Calculated properties

Within GGA-PBEsol, a (111) film of Au (about 7 Å thick, with Pt for the outermost Au) is found to have a mean distance to the nearest neighbour of 2.803 Å, a height between the outermost atoms of 4.493 Å and a distance from a replaced site to the nearest atom of the rest of the film of 2.803 Å.
rhombohedral B₂NP(112̄0) [R3m] (5.8 Å thin film) was studied in GGA-PBE, where its mean distance to the nearest neighbour equals 1.577 Å, its distance between the film's outermost nuclei equals 5.481 Å and its shortest distance between two atoms equals 1.436 Å.
The (11-20) surface of Si2CGe [R3m] (5.0 Å film) was studied in GGA-PBEsol (remark: doubtful: the cells may differ in a second way, such as a distortion that only some of them made, so their differences needn't come from the stated change), where its mean distance to the nearest neighbour equals 1.991 Å.
The (010) surface of Si2GeN4 [P21/m] (7.5 Å film) was studied in GGA-PBE, where its mean distance to the nearest neighbour equals 1.715 Å, its distance between the film's outermost nuclei equals 6.544 Å and its shortest distance between two atoms equals 1.613 Å.
monoclinic SrCaNi₄As₄(010) [C2/m] (8.2 Å thin film) was studied in GGA-PBEsol, where its mean distance to the nearest neighbour equals 2.425 Å, its distance between the film's outermost nuclei equals 6.660 Å and its shortest distance between two atoms equals 2.276 Å.
orthorhombic ordered Hf₀.₅Ti₀.₅Si₂(110) [F222] (6.4 Å thin film) was studied in GGA-PBE, where its mean distance to the nearest neighbour equals 2.479 Å, its distance between the film's outermost nuclei equals 5.738 Å and its shortest distance between two atoms equals 2.385 Å.
Within r²SCAN, monoclinic NaNiO₂(100) (5.0 Å thin film) is found to have a mean distance to the nearest neighbour of 1.923 Å, a distance between the film's outermost nuclei of 4.856 Å and a shortest distance between two atoms of 1.814 Å.
Within GGA-PBE, the (100) surface of WMoSi4 [Cmmm] (9.1 Å film) is found to have a mean distance to the nearest neighbour of 2.541 Å, a distance between the film's outermost nuclei of 6.884 Å and a shortest distance between two atoms of 2.515 Å.